{"compound": "Ca2GaRuO6", "space_group": "P21/c", "system": "(10-1) surface, ending in half a plane of O over half a plane of O and O", "method": "r²SCAN", "surface energy [J/m²]": 1.43}